Calculated properties

crystal  symmetry  system  theory  remark  result
the gas-phase reaction HfI4 + cyclo[NHSiH2NHSiH2] → Hf(NHSiH2NHSiH2I)I3  -  second reactant: a molecular model of a silazane ring of two Si; surface modeled: silicon nitride  ωB97M-V//ωB97X-D3(BJ)  -  Eckart tunneling correction factor for the highest transition state at 100 °C 1; Eckart tunneling correction factor for the highest transition state at 200 °C 1; Eckart tunneling correction factor for the highest transition state at 300 °C 1; Eckart tunneling correction factor for the highest transition state at 400 °C 1
substitutional defect Sn_Ga in an unsupported GaS sheet one monolayer thick  -  -  HSE06  such sites, shapes and spins missed their lab check  net magnetic moment from spin at q = +1 0.0 μB; minimum Sn–S distance for defect charge +1 2.45 Å; Bader charge on Sn (q = +1) 1.05 e; net magnetic moment from spin at q = 0 1 μB; minimum Sn–S distance for defect charge 0 2.54 Å; Bader charge on Sn (q = 0) 0.89 e
gas-phase DEA pathway of GeCl2(NH2) with GeCl2⁻ as the ionic fragment and NH2 as the neutral fragment  -  -  B2GP-PLYP-D3(BJ)//ωB97X-D3(BJ)  not checked against measurements  minimum energy thermochemically required for the reaction at 0 K 0.20 eV
nickel monoaluminide (NiAl)  No. 221  vacancy-mediated migration of zinc, on Al's site, paired with a vacancy of Al  PBEsol on r²SCAN geometries  not checked against measurements  binding energy of the solute–vacancy pair (positive values mean binding) 0.07 eV
amorphous Si3N4 with 4.3×10¹⁴ cm⁻² NH2 and 4.3×10¹⁴ cm⁻² NH  -  RuO4 adsorbed on a full inhibitor layer of benzotriazole (bound by benzotriazole + NH2* → C6H4N3* + NH3; 3.4 per nm²), less one molecule per cell,, 1.16 nm² cell, gas at 10 Pa  transition-state theory on optB88-vdW//r²SCAN+rVV10  not checked against measurements; one patch of a glass that a learned potential made; the slab has a lower form; with estimated vibrations  log10 of the fractional coverage of physisorbed or chemisorbed intact molecules in equilibrium with the gas at 250 °C, not counting reactions -4.4
clean Si0.5Ge0.5(001)-2×1  -  band of the symmetric Si-Cl stretch of Cl bonded to Si (mixed with the Si-Si stretch of SiH bonded to two Cl and Si; one mode per cell) at the reacting site after the step SiH2Cl2(g) → SiHCl2* + H* (at the two atoms of one dimer (bare Si and bare Si)), 2.5 nm² cell  PBEsol  the product may have lower forms  ω_harm 521 cm^-1
conversion of [Cu(H2O)6]²⁺ to [Cu(NH3)(H2O)4]²⁺ in water with uptake of one NH3 and loss of 2 H2O  -  -  PBE0-D3(BJ)/SMD//B3LYP-D4 with 12 explicit outer waters  the same calculation in ωB97M-V/SMD missed its lab check; the method's mean absolute error on like measurements is 2.2 log units  common logarithm of the equilibrium binding constant at 25 °C 8.5
La-Rh-Cd compound La2Rh2Cd  No. 127  r2SCAN structure  r²SCAN + spin-orbit coupling + Boltzmann transport with a constant relaxation time  the same calculation in r2SCAN missed its lab check on Hall coefficients for a constant mean free path  ordinary low-field Hall coefficient RH for B ∥ a at 295 K (negative for electrons) -5.13 ×10⁻¹⁰ m³/C; low-field ordinary RH (295 K, H ∥ c) -9.09 ×10⁻¹⁰ m³/C; direction-averaged initial slope dρ_H/dB of the ordinary Hall resistivity at 295 K (negative if electron-like) -6.45 ×10⁻¹⁰ m³/C
CCCC(CF)O on Al-terminated θ-CuAl2(001)  -  -  rev-vdW-DF2  the surface itself rearranges  shortest adsorbate-to-substrate C–Al bond distance 1.96 Å; shortest adsorbate-to-substrate O–Al bond distance 1.79 Å; shortest adsorbate-to-substrate F–Al bond distance 1.95 Å; r_max(C–C), adsorbate-internal bonds 1.42 Å; d_C–O of the adsorbed species 1.35 Å; d_C–F of the adsorbed species 1.54 Å
amorphous InGaZnO4  -  In atom (bonded to 5 O; to 6 O without the defect; 2.50 Å from the defect) at an O vacancy holding two H (charge +2; as one H on metal and a hydroxyl; the missing O was bonded to 3 In and 1 Zn; nearest metals Zn at 1.7 Å, In at 2.2 Å, In at 2.3 Å, In at 2.5 Å and Zn at 3.0 Å)  LAK on r²SCAN geometries  such values missed their lab check, which had only other elements; a learned potential made the glass  ¹¹⁵In C_Q 183 MHz
SiF(CH3)2* fragmentation step giving SiFCH3* + CH3* on an Ir(111) slab  -  -  rev-vdW-DF2  this method missed its lab check  transition-state energy relative to the adsorbed reactant 0.28 eV
α-cristobalite SiO2(101) with 4.9 single silanols per nm²  -  band of the bend of CH bonded to two C and Ru (mixed with the C-C stretch of CH bonded to two C and Ru; the 4th highest in wavenumber of 5 such; 2 modes per cell) at the reacting site after the step O-H* + Ru(EtCp)(dmpd) → O-Ru(EtCp)* + Hdmpd (dmpd = 2,4-dimethylpentadienyl), 1.6 nm² cell  r²SCAN+rVV10  such values missed their lab check in r2SCAN+rVV10; the product may have lower forms  harmonic band position averaged over modes with intensities as weights 1026 cm^-1
the gas-phase reaction GaH2(SH) → GaH2 + SH  -  -  ωB97M(2)//PBE0-D3(BJ)  not checked against measurements  bond-breaking enthalpy at 298 K 372.6 kJ/mol
zircon-type hafnium silicate  -  phosphorus incorporated on the silicon sublattice (P_Si), net spin 1 μB at charge 0 and 0 μB at charge -1  HSE06 + one-dimensional multiphonon theory  one charge is never the lowest (negative U); it has rearranged away from the named sites; one vibration describes it poorly; other routes probably dominate; depends on where the coupling is taken; such values missed their lab check badly, and real capture can be far faster  hole trapping cross-section at room temperature, direct multiphonon mechanism, trap charge -1 before capture 1.9e-20 cm²; hole trapping cross-section at 150 K, direct multiphonon mechanism, trap charge -1 before capture 1.4e-20 cm²; hole trapping cross-section at 450 K, direct multiphonon mechanism, trap charge -1 before capture 5.6e-20 cm²; direct multiphonon hole capture coefficient at room temperature for the defect in charge state -1 1.2e-13 cm³/s; local Arrhenius activation energy of the cross-section for capturing a hole at charge -1, near 300 K 0.04 eV
p-OSG (SiCOH) with 2 CH3 per 3 Si (cell composition Si27C18O45H54)  -  reaction Si-O + H2O → Si-OH + H-O of one molecule with one Si-O bond, at one 1.61 Å bond picked for a low transition state, with the attacked Si bonded to 4 O, and the leaving O to 2 Si at an angle of 148° to the bond  transition-state theory on r²SCAN+rVV10  not checked against measurements; the glass is a bond-switching model; may be several orders of magnitude too high; no tunnelling or back reaction  intrinsic rate constant at 25 °C with the molecule in place at the bond (log10 of the value in s⁻¹) -9.4; log10 per-bond rate (s⁻¹, equilibrated with 1 bar of gas, 25 °C) -10.7
reactant complex of the gas-phase reaction HfCpCl3 + Si(OH)(NH2)3 → Hf(OSi(NH2)3)Cl3 + CpH  -  singlet; second reactant: a molecular model of a silanol on nitride; surface modeled: silicon nitride  ωB97X-D3(BJ)  -  ΔS(298 K, 1 bar) relative to separated reactants -220.3 J/(mol K); hafnium–nitrogen interatomic distance for the additional bond joining the reactants 2.37 Å; Hf-N MBO (additional reactant–reactant bond) 0.42; sum of Hirshfeld charges on the atoms of the first reactant -0.33 e
Te-doped m-HfO2 (P21/c), 12.5 cat% Te  -  stress-free, one quasi-random Hf28Te4O64 cell  PBEsol  not checked against measurements  calculated bandgap (counting any defect levels) 3.1 eV
gaseous TaF4(SMe)  -  name: tetrafluoro(methanethiolato)tantalum  r²SCAN-D4//ωB97X-D3(BJ)  not checked against measurements  vertical ionization energy 10.07 eV; adiabatic ionization energy 9.19 eV; vertical first electron affinity 0.78 eV; adiabatic EA 1.23 eV; vertical detachment energy (VDE) of the anion 1.76 eV
Pd-Al compound PdAl  No. 198  (2 0 1)-oriented surface, outer planes as cut: Pd/Pd/Pd/Pd at depths of 0.0/0.2/0.6/0.8 Å  r²SCAN+rVV10//rev-vdW-DF2  not checked against measurements  WF 4.3 eV
As dangling bond (backed by one Al, one Ga and one In) near the interface of Al2O3 on As-terminated In0.5Ga0.5As(001)  -  1.0 Å into the In0.5Ga0.5As from interface 2, the lower As-terminated (001) face of In0.5Ga0.5As against Al2O3, total charge 0, reaction: As-H + HF → As-F + H2  r²SCAN+rVV10  one path at one site in one model; an end point may not be fully relaxed; the path dips below its start; not checked against measurements  initial-state energy EIS referenced to the isolated neutral passivated dangling bond and HF(g) -0.28 eV
dissociative ionization of gaseous Bi(SH)3 to Bi(SH)2⁺ + SH + 2e⁻ by electron impact  -  -  ωB97M-V//ωB97X-D3(BJ)  not checked against measurements  minimum energy thermochemically required for the reaction at 0 K 9.63 eV
Cl substituting for Al at the Σ3 (112)[11̄0] symmetric tilt grain boundary in RuAl with the CsCl structure  -  segregation site: most open Al, boundary area per solute atom = 0.87 nm²  r2SCAN  not checked against measurements; the host has moments that may be an artifact  segregation energy relative to a substitutional site in bulk RuAl (negative = favorable segregation) -0.07 eV
amorphous 4:1:1 indium-gallium-zinc oxide  -  O atom (bonded to 3 In and 1 Zn; 2.69 Å from the defect) at an O vacancy holding two H (charge 0; as two H on metals; the missing O was bonded to 3 In and 1 Zn; nearest metals In at 2.1 Å, In at 2.1 Å, In at 2.1 Å, In at 3.3 Å and In at 3.8 Å)  r2SCAN  such values missed their lab check; a learned potential made the glass; includes a lasting rearrangement of the glass  C_Q(¹⁷O) 2.19 MHz; EFG asymmetry parameter η 0.84
conversion of adsorbed CH3C(C)C(CH2)(CH3)O and adsorbed oxygen into adsorbed CH3C(C)C(CH)(CH3)O and adsorbed OH on Ru(0001)  -  -  rev-vdW-DF2  this method missed its lab check  transition-state energy relative to the separately adsorbed reactants 1.61 eV
indium phosphide (InP)  -  carbon incorporated on the phosphorus sublattice next to hydrogen in an interstitial position (C_P–H_i), charge 0, C3v symmetry, local vibrational mode: the 2nd highest of 4, a bend or wag of H across its bond to C, 2-fold degenerate  r2SCAN  -  harmonic vibrational wavenumber 684 cm^-1; ω_harm (64-site cell, 1 k-point) 680 cm^-1; harmonic frequency with ¹³C substituted for ¹²C at the defect C atom 678 cm^-1
gas-phase DEA channel NFCl2 + e⁻ → NFCl⁻ (as loosely bound fragments) + Cl  -  -  CCSD(T)//ωB97X-D3(BJ)  not checked against measurements; a ground state's spin is unsure  minimum energy thermochemically required for the reaction at 0 K -0.19 eV
the aqueous reaction H3PO4 + Sn(OH)3(OSi(OH)3) → Si(OH)3(OP(O)(OH)2) + Sn(OH)4  -  undissociated molecules at 1 mol/L in pure water, no explicit solvent  ωB97M-V/C-PCM//B3LYP-D4  checked against only a few measurements  ΔG_rxn at 25 °C 0.3 kJ/mol
nickel monosilicide (NiSi)  No. 62  tin incorporated on the nickel sublattice (Sn_Ni)  RPBE  not checked against measurements  formation energy above that of the most favorable Sn site, at the Ni-rich extreme where the formation energy of a native defect falls to zero 3.96 eV; formation energy above that of the most favorable Sn site, at the Si-rich extreme where the formation energy of a native defect falls to zero 0.21 eV; formation energy above that of the most favorable Sn site, for chemical potentials at the middle of their allowed range 2.09 eV
beta-silicon carbide  -  carbon divacancy (V_C–V_C), in its lowest form at each charge  HSE06  not checked against measurements  charge-state transition level (+1/0) referenced to the VBM 1.81 eV; pressure coefficient of the (+1/0) charge transition level with respect to the valence band edge 4 meV/GPa; pressure coefficient of EC − ε(+1/0) -7 meV/GPa
silver (Ag)  No. 225  free-standing [100] nanowire (d = 1.06 nm), 21 atoms per repeat, 300 K, current along the wire, by projection on atomic spheres  r2SCAN  -  fraction of the ballistic conductance carried by undercoordinated atoms 77.0 %
Ga–P bond cleavage in GaCl2(H2O)-PH2 (a cluster model of GaP) by HF in aqueous solution  -  3 further explicit waters, etchant at 1 mol/L, a path on which the metal first binds the new group  LC-ωPBE-D3(BJ)/SMD//B3LYP-D4  this method missed its lab check; in ωB97M-V/SMD it lies below a neighboring minimum, so is no barrier from that side; includes the metal's uptake of water; the metal may hold too few waters  G_rel of the 3rd TS (Ga-P bond-breaking step, T = 25 °C, zero at isolated reactants) -10.6 kJ/mol
In_2 cluster on the clean AlN(10-10) surface  -  unreacted with the surface  r²SCAN+rVV10  this method missed its lab check  energy of the heaped or upright form less the flat-lying form 1.02 eV